DFT results

RbCuNpS3 (space group Cmcm) by r²SCAN -> maximum local magnetic moment 2.98 Bohr magnetons, magnetization 0.23 T
K2Ge2TeO8 (space group C2/m) by r2SCAN+rVV10 -> calculated energy band gap 2.50 eV